Computed values

We ran PBE+D3(BJ) on a sheet of Ta2NiSe5 [Cmcm] (1 layer) and found that its mean distance to the nearest neighbour is 2.469 Å, its height between the outermost atoms is 4.405 Å, its lattice constant a is 3.448 Å and its lattice constant b is 15.55 Å.

We ran PBE on the (010) surface of TiMo [Cmmm] (16.4 Å film) and found that its mean distance to the nearest neighbour is 2.679 Å, its distance between the film's outermost nuclei is 13.97 Å and its shortest distance between two atoms is 2.676 Å.

When a (11$\bar{2}$0)-oriented surface of SiC [P3m1] (4.6 Å thick film) is calculated with PBEsol, the mean distance to the nearest neighbour is 1.684 Å, the distance between the film's outermost nuclei is 3.139 Å and the shortest distance between two atoms is 1.382 Å.

We ran PBEsol on a (100)-oriented surface of Si$_{3}$C$_{2}$Ge [I$\bar{4}$m2] (4.9 Å thick film) and found that its mean distance to the nearest neighbour is 1.954 Å, its distance between the film's outermost nuclei is 4.689 Å and its shortest distance between two atoms is 1.827 Å.